Q: What does r²SCAN+rVV10 give for cubic sodium fluoride (100) grown on cubic thorium(IV) phosphide (100)?
A: The ideal work of separation (W_sep) is 0.640 J/m^2, the shortest interfacial contact distance is 2.47 Å and the interface dipole Δ is -1.33 eV.

Q: What does r²SCAN+rVV10 give for rutile-type ruthenium dioxide (110) grown on tetragonal CdZnTe2(001) [zincblende (100)] (remark: this method failed a lab check: work of separation)?
A: The ideal work of separation (W_sep) is 0.921 J/m^2.

Q: What does r²SCAN+rVV10 give for TiAl3-type NbGa3(001) grown on hexagonal Ta2GaC(0001)?
A: The ideal work of separation (W_sep) is 4.64 J/m^2, the shortest interfacial contact distance is 2.62 Å and the contact potential difference Φ(film) − Φ(substrate) is -0.668 eV.

Task: estimate the r²SCAN+rVV10 result for face-centered cubic platinum(100) grown on tetragonal tantalum phosphide (103), coincidence cell 2.
Answer: ideal work of separation (W_sep) 4.17 J/m^2, shortest interfacial contact distance 2.24 Å and contact potential difference Φ(film) − Φ(substrate) 0.874 eV

Task: estimate the r²SCAN+rVV10 result for Ti-terminated Ti2AlC(0001) with a hafnium(0001) overlayer.
Answer: separation work 4.28 J/m^2, min(W_sep, 2γ_metal) 4.28 J/m^2, contact angle 12.2 deg and vertical distance across the interface 2.65 Å

Task: estimate the r²SCAN+rVV10 result for monoclinic Hf2Te(001) grown on face-centered cubic gold(111).
Answer: ideal work of separation (W_sep) 1.72 J/m^2, shortest interfacial contact distance 2.83 Å and contact potential difference Φ(film) − Φ(substrate) -1.82 eV

Task: estimate the r²SCAN+rVV10 result for hexagonal molybdenum disulfide (0001) grown on monoclinic yttrium disilicate (110).
Answer: ideal work of separation (W_sep) 0.341 J/m^2, shortest interfacial contact distance 2.82 Å and interface dipole Δ -0.0879 eV

Q: What does r²SCAN+rVV10 give for orthorhombic germanium monosulfide (100) grown on orthorhombic calcium metaborate (101)?
A: The ideal work of separation (W_sep) is 0.317 J/m^2, the shortest interfacial contact distance is 2.10 Å and the interface dipole Δ is 0.530 eV.

Task: estimate the r²SCAN+rVV10 result for cubic thorium dioxide (110) grown on cubic germanium(110), coincidence cell 2.
Answer: ideal work of separation (W_sep) 1.28 J/m^2, shortest interfacial contact distance 1.93 Å and interface dipole Δ -3.03 eV

Q: What does r²SCAN+rVV10 give for cubic ScPt3(100) grown on cubic rubidium iodide (100) (remark: this method failed a lab check: work of separation)?
A: The ideal work of separation (W_sep) is 0.690 J/m^2.

Task: estimate the r²SCAN+rVV10 result for cubic Mg3NF3(100) grown on cubic sodium bromide (100), coincidence cell 2.
Answer: ideal work of separation (W_sep) 0.306 J/m^2, shortest interfacial contact distance 2.51 Å and interface dipole Δ -0.401 eV

Q: What does r²SCAN+rVV10 give for tetragonal tin(100) grown on hexagonal Pd2Ge(10-10), coincidence cell 3?
A: The ideal work of separation (W_sep) is 1.99 J/m^2, the shortest interfacial contact distance is 2.66 Å and the contact potential difference Φ(film) − Φ(substrate) is -0.658 eV.

Q: What does r²SCAN+rVV10 give for cubic manganese sulfide (100) grown on rhombohedral alumina(11-23), coincidence cell 2?
A: The ideal work of separation (W_sep) is 1.37 J/m^2, the shortest interfacial contact distance is 2.09 Å and the interface dipole Δ is 0.898 eV.

Task: estimate the r²SCAN+rVV10 result for tetragonal zirconia-type hafnium oxide (101) with a nickel(111) overlayer (remark: this method failed a lab check: a work of adhesion's change between two substrates).
Answer: separation work 1.46 J/m^2, min(W_sep, 2γ_metal) 1.46 J/m^2 and contact angle 114 deg

Q: What does r²SCAN+rVV10 give for B2 HoHg(111) grown on monoclinic manganese phosphorus trisulfide (001) (remark: this method failed a lab check: work of separation)?
A: The ideal work of separation (W_sep) is 1.31 J/m^2.

Q: What does r²SCAN+rVV10 give for hexagonal ruthenium(0001) grown on rhombohedral RbNdS2(10-14) (remark: this method failed a lab check: work of separation)?
A: The ideal work of separation (W_sep) is 1.29 J/m^2.